compound  symmetry  case  theory  remark  result
alpha-quartz SiO2  P3221  Sn on Si's site next to a vacancy of Si, net spin 1 μB at charge -1 and 0 μB at charge -2, in a metastable form at charge -2  DD-r2SCAN  the same atoms are lower as another defect; it has rearranged away from the named sites  (2−/−) charge transition level above the VBM 5.67 eV; (2−/−) charge transition level below the CBM 4.91 eV
YAG (Y3Al5O12)  Ia-3d  Cr on Al's site, on the 16a site with 6 O neighbours at a mean 1.92 Å  DD-RSH-CAM  less sure for a partly filled d or f shell; the host's gap may be too wide; this method missed its lab check  (0/+) charge transition level above the VBM 1.96 eV; (0/+) charge transition level below the CBM 6.12 eV
Si  -  Pt_i, total magnetic moment 1 μB for q = +1 and 0 μB for q = 0  HISS  this method missed its lab check  (0/+) charge transition level above the VBM 0.16 eV; (0/+) charge transition level below the CBM 1.26 eV
GaN (gallium nitride)  -  S_N–Mn_Ga pair, spin magnetic moments of 4 and 5 μB in charge states +1 and 0, respectively, metastable in charge state +1  HSE06  -  (0/+) charge transition level above the VBM 1.17 eV; (0/+) charge transition level below the CBM 2.04 eV
rhombohedral BaTiO3  R3m  Er on Ti's site  r2SCAN with HSE06 band edges  the host's gap is unsure; the carriers probably lie mostly on the host's atoms; this method missed its lab check; 4f levels left out  (−/+) charge transition level above the VBM 0.49 eV; (−/+) charge transition level below the CBM 3.47 eV
rhombohedral perovskite LaAlO3  -  Cr_Al, total magnetic moment 1 μB for q = +2 and 2 μB for q = +1  DD-r2SCAN  -  (+/2+) charge transition level above the VBM 0.58 eV; (+/2+) charge transition level below the CBM 5.67 eV
cubic Y2O3  -  Si_Y, 6-fold O-coordinated Y site, mean distance 2.28 Å, total magnetic moment 0 μB for q = -1 and 1 μB for q = -2, metastable configuration for q = -2  r²SCAN  it has rearranged away from the named sites; one charge would lose its carrier to a band; the host itself traps this carrier about as well; this method missed its lab check  (2−/−) charge transition level above the VBM 4.81 eV; (2−/−) charge transition level below the CBM -0.14 eV
3C-SiC  F-43m  Au on Si's site, in its lowest form at each charge  HSE06  the spin is unsure; not checked against measurements  (0/+) charge transition level above the VBM 0.57 eV; pressure coefficient of the energy separation from the VBM up to the (+1/0) level 4 meV/GPa; pressure coefficient of the energy separation from the (+1/0) level up to the CBM -7 meV/GPa
GaAlSb2 (gallium aluminum antimonide)  P-4m2, tetragonal  vanadium at the Ga position, ordered alloy  DD-RSH-CAM  spin-orbit coupling matters here, and is left out; less sure for a partly filled d or f shell; this method missed its lab check  (−/0) charge transition level above the VBM 0.50 eV; (−/0) charge transition level below the CBM 0.66 eV
AlN (aluminum nitride)  -  Ag_Al, total magnetic moment 2 μB for q = 0 and 1 μB for q = -1  HISS  this method missed its lab check  (−/0) charge transition level above the VBM 2.06 eV; (−/0) charge transition level below the CBM 4.55 eV
stibnite Sb2S3  Pnma, orthorhombic  Ag_Sb, 4c Wyckoff site, 6 S neighbors, mean distance 2.84 Å  HSE06  less sure for a partly filled d or f shell; a charge may not be stable  (+/2+) charge transition level above the VBM 0.18 eV; (+/2+) charge transition level below the CBM 1.65 eV; (0/+) charge transition level above the VBM 0.27 eV; (0/+) charge transition level below the CBM 1.56 eV
zinc-blende ZnS  F-43m, cubic  Si_S  HSE06  the host's gap may be too narrow  (2+/4+) charge transition level above the VBM 0.59 eV; (2+/4+) charge transition level below the CBM 2.79 eV; (−/0) charge transition level above the VBM 1.87 eV; (−/0) charge transition level below the CBM 1.51 eV; (2−/−) charge transition level above the VBM 2.61 eV; (2−/−) charge transition level below the CBM 0.77 eV